First-principles data

r²SCAN gives CsYSiS4 [P212121] a formation energy of -1.68 eV/atom.
r²SCAN+rVV10 predicts that the (2 1 1) surface plane of RhPdIn2 intermetallic [Fm-3m] has a workfunction of 4.48 eV.
r²SCAN gives Mg2C (magnesium carbide) [Fm-3m] a theoretical density of 2.53 g/cm3, an E_hull (compound itself excluded from the hull) of 161 meV atom⁻¹ and a cohesive energy Ec of 3.52 eV/atom. Experimentally, it has a density of 2.503 g/cm³ (cubic).
r²SCAN gives NaVO3 (sodium vanadium oxide) [Pbcn] a compression modulus of 39 GPa.
r²SCAN+rVV10 gives K2In2GeSe6 [Cc] a formation energy of -0.88 eV/atom.
r²SCAN+rVV10 predicts that In2Te2Se [Imm2] has a theoretical density of 5.54 g/cm3, an E_hull (compound itself excluded from the hull) of 16 meV atom⁻¹ and a cohesive energy Ec of 3.09 eV/atom.
r²SCAN predicts that LuSc(BO3)2 [R-3] has a theoretical density of 5.28 g/cm3, an E_hull (compound itself excluded from the hull) of 4 meV atom⁻¹ and a cohesive energy Ec of 7.08 eV/atom.
r²SCAN gives pyrochlore Y2Hf2O7 [Fd-3m] an average volume per atom of 13.0 A^3/atom.
HSE gives Mg2ZnP3H3 [C2] (carriers: holes) a HSE06 hole effective mass along the lightest direction of 0.26 mₑ, a largest eigenvalue of the HSE06 hole effective mass tensor of 2.56 mₑ, an assured hole DOS mass mdh calculated with the HSE06 hybrid functional of 1.21 mₑ, a Nv*K* for holes (HSE06) of 2.6, an assured hole Fermi surface complexity factor (HSE06) of 2.6 and a smallest HSE06 direct gap between the top two valence bands near the band edge of 0.22 eV.
r²SCAN predicts that SrSiP2 [P41212] has a formation energy of -0.84 eV/atom.
r²SCAN gives the (0 1 0) surface plane of α-Mg2SiO4 an ionization potential of 5.84 eV.
HSE06+D3 predicts that GaSI [Pca21] has a formation energy of -0.71 eV/atom.
r²SCAN predicts that Fe35Ga2Al7Si26 [R-3] has a theoretical density of 6.86 g/cm3, an E_hull (compound itself excluded from the hull) of 27 meV atom⁻¹ and an electronic DOS g(EF) of 0.27 per eV per atom.
r²SCAN+rVV10 gives hexagonal antiperovskite Ba3SbN [P63/mmc] a compression modulus of 31 GPa.
r²SCAN gives the (11-29) surface of La2Co5Ga2 [R-3m] a specific surface energy of 1.20 J/m².
HSE predicts that In2GaAlAs4 (indium gallium aluminum arsenide) [I-4] has a magnetization M of 0.00 μB/atom.